r2SCAN+rVV10 gives alpha-GeSe in Pnma (+0.75% uniaxial strain along [010]) an electron effective mass m* of 0.25 m₀.
r2SCAN+rVV10 gives BiGe$_{2}$ScTe$_{5}$ in P3m1, No. 156 (-1% biaxial strain in the (0001) plane) (remark: doubtful) an electron effective mass m* of 0.60 m₀.
mBJ predicts that BIn$_{2}$N$_{5}$Sc$_{2}$ in R3m, No. 160 has an electron effective mass m* of 0.49 m₀.
rev-vdW-DF2 predicts that Cl$_{2}$CrF in Immm, No. 71 (+2% biaxial strain in the (001) plane) (remark: doubtful) has an electron effective mass m* of 1.05 m₀.
rSCAN gives fcc Xe in Fm-3m, No. 225 an electron effective mass m* of 0.39 m₀.
r2SCAN+D3(BJ) gives C$_{16}$H$_{4}$F$_{10}$N$_{4}$ in P-1, No. 2 (at 4 GPa) an electron effective mass m* of 2.17 m₀.
PBEsol gives Cd$_{3}$MgS$_{2}$Te$_{2}$ in Pmm2, No. 25 (+0.8% biaxial strain in the (100) plane) an electron effective mass m* of 0.10 m₀.
r2SCAN+D3(BJ) predicts that W4S3Se5 in Pm (-1.6% biaxial strain in the (001) plane) (remark: doubtful) has an electron effective mass m* of 0.46 m₀.
PBEsol gives Al$_{2}$As$_{7}$Ga$_{4}$In in R3m, No. 160 (remark: doubtful: the gap is so narrow that the bands may be inverted) an electron effective mass m* of 0.03 m₀.
r2SCAN gives CaIn$_{2}$Te$_{4}$ in I422, No. 97 (-4.5% biaxial strain in the (001) plane, other dimensions held) (remark: doubtful) an electron effective mass m* of 0.26 m₀.
mBJ gives B$_{4}$CaO$_{7}$ in Cmcm, No. 63 (+2.4% biaxial strain in the (001) plane) (remark: doubtful) an electron effective mass m* of 3.45 m₀.
r2SCAN predicts that SrTl2Se2O8 in R-3m has an electron effective mass m* of 0.65 m₀.
HSE06 gives HfPbS$_{3}$ in R3c, No. 161 (-0.8% biaxial strain in the (0001) plane) an electron effective mass m* of 0.41 m₀.
PBEsol predicts that MgC4O4 in I41/amd has an electron effective mass m* of 1.55 m₀.
r2SCAN+D3(BJ) gives C$_{18}$H$_{12}$N$_{4}$ in P-1, No. 2 (at 0.5 GPa) an electron effective mass m* of 1.16 m₀.
GLLB-SC predicts that In4Ga2Se5S in P3m1 has an electron effective mass m* of 0.15 m₀.